[rVV10] C₇H₃ClN₂O₂ (space group P1̄), +1.6% [010] uniaxial strain: calculated minimum direct energy gap = 2.455 eV
[DFT (r2SCAN)] MgSbTe₂I (space group C2/m): directionally averaged hole effective mass (harmonic mean) = 0.527 m0
[HSE06+D3] HgGaBr₄ (space group P1̄), biaxially strained by +4.5% in the (001) plane: calculated minimum direct energy gap = 3.518 eV, strain energy per atom = 4.058 meV/atom, average in-plane normal stress (+ tensile, − compressive) = 0.418 GPa
[MS-B86bl] Mn₅Ru (space group P6̄2m): formation energy per atom = 0.21 eV/atom
[hybrid DFT (HSE06)] TaRh2B4 (space group Immm): formation energy per atom = -0.66 eV/atom
[GFN1-xTB (tight binding)] In3Al3P5Sb (space group P3m1): average volume per atom = 24.2 Å^3/atom
[DFT-LDA] Np2Pt2In (space group P4/mbm) (remark: not the ground state): DOS within ~0.2 eV of EF = 3.278 states/eV per atom, spin polarization near the Fermi level = 80.24 %, maximum site-projected spin moment = 3.180 Bohr magnetons
[DFT (r2SCAN)] Sc₄IrCu₃ (space group I4/mmm), I4/mmm site ordering, fraction of unlike pairs = 42%: average volume per atom = 16.8 Å^3/atom
[DFT (r2SCAN)] Pt₆Ni₅Si (space group Cmmm): calculated band gap = 0.00 eV
[DFT (PBEsol)] MgBeGe2P4 (space group I-4) (remark: without LO-TO splitting): top zone-centre optical mode = 533 1/cm
[SOGGA] Sr2La2ZnW2O12 (space group R-3m): calculated band gap = 2.81 eV
[DFT (PBEsol)] Cs₂PdTeO₆ (space group P3̄m1): calculated band gap = 2.16 eV
[MACE-MPA-0 (machine-learned potential)] CaPb2Hf3O9 (space group Cmmm): formation energy per atom = -2.94 eV/atom
[r2SCAN+rVV10] AlSe₂ (space group P6₃/mmc) (remark: doubtful: it includes the strain energy of another functional's geometry): formation energy per atom = -0.50 eV/atom
[vdW-DF-cx] La₃RuSn (space group Pm3̄m): Poisson's ratio (Hill) = 0.283, isotropic aggregate VP = 3.828 km/s, shear sound speed (polycrystalline) = 2.107 km/s, θD from the mean sound velocity = 221.3 K
[BEEF-vdW] CoPd₂ (space group Immm), parallel magnetic moments: DOS within ~0.4 eV of EF = 1.181 states/eV per atom, spin polarization near the Fermi level = -72.01 %, maximum site-projected spin moment = 2.075 Bohr magnetons
[PET-OMAD-S (machine-learned potential)] Pb₃CdSe₄ (space group I4/mmm): average volume per atom = 27.0 Å^3/atom
[MACE-MPA-0 (machine-learned potential)] Ta4TiVFe2 (space group P4/mmm): formation energy per atom = -0.11 eV/atom
[vdW-DF3-opt2] AgCu₅P (space group P4/mmm): calculated band gap = 0.00 eV
[DFT (r2SCAN)] HfMo₂Mn (space group F4̄3m): average volume per atom = 15.5 Å^3/atom
[DFT-LDA] CoTeBr (space group P2₁/m): directionally averaged hole effective mass (harmonic mean) = 1.462 m0
[hybrid DFT (HSE06)] Zr₂FeIr₂CoGa₂ (space group P4̄m2): calculated band gap = 0.00 eV
[BLYP] Y₂O (space group P3̄m1): DOS within ~0.2 eV of EF = 1.195 states/eV per atom, mean Fermi velocity ⟨vF⟩ = 2.561 10⁵ m/s
[DFT (PBEsol)] U₂PdC₂ (space group I4/mmm): average volume per atom = 15.0 Å^3/atom
[DFT (PBEsol)] PbZn₂O₃ (space group Immm): shear modulus (VRH average) = 47.38 GPa, E_VRH = 127.4 GPa, Poisson's ratio (Hill) = 0.344, isotropic aggregate VP = 4.827 km/s, shear sound speed (polycrystalline) = 2.351 km/s
[DFT (PBEsol)] Nb₂Ru₂GeSi (space group Pmc2₁): average volume per atom = 14.9 Å^3/atom
[GAM] ZrFeCo₄ (space group F4̄3m), biaxially strained by -2.4% in the (001) plane: calculated band gap = 0.00 eV
[HSE06+D3(BJ)] NbTiMoS₆ (space group P3m1), biaxially strained by +2% in the (0001) plane: DOS within ~0.2 eV of EF = 0.274 states/eV per atom, strain energy per atom = 11.87 meV/atom, average in-plane normal stress (+ tensile, − compressive) = 5.205 GPa
[TM] WCo₂ (space group Fd3̄m), spin-paired calculation (remark: doubtful: it includes the strain energy of another functional's geometry): energy relative to the ferromagnetically initialized state = 1.94 meV per Co atom
[DFT (PBEsol)] Nb4Ru2CoCu (space group Amm2): DOS within ~0.2 eV of EF = 0.769 states/eV per atom
[SevenNet-0 (machine-learned potential)] ScCo₂C (space group P6₂22), +1.2% [11̄00] uniaxial strain: strain energy per atom = 0.393 meV/atom, applied uniaxial stress (σ > 0 for tension) = 0.902 GPa
[MS2] AuGeSb (space group F-43m), +2% uniaxial strain along [110]: DOS within ~0.2 eV of EF = 0.259 states/eV per atom, mean Fermi velocity ⟨vF⟩ = 7.643 10⁵ m/s, strain energy per atom = 1.231 meV/atom, applied uniaxial stress (σ > 0 for tension) = 1.056 GPa